{"compound": "Ca2TiSnSi2O10", "space_group": "No. 2", "method": "r2SCAN meta-GGA", "magnetic moment per atom [μ_B/atom]": 0.00}
{"compound": "Li4Ba3Bi4", "space_group": "No. 71", "method": "r2SCAN meta-GGA", "spin polarization of the current (negative for minority spin) [%]": 0.00, "ωp,min over all directions [eV]": 0.47, "ωp (maximum over directions) [eV]": 1.80, "ρ × λ [10⁻¹⁶ Ω m²]": 127.1, "product of bulk resistivity and mean free path along the most favourable axis [10⁻¹⁶ Ω m²]": 66.8, "resistivity scaling figure of merit ρ0 × λ (worst axis) [10⁻¹⁶ Ω m²]": 610.3}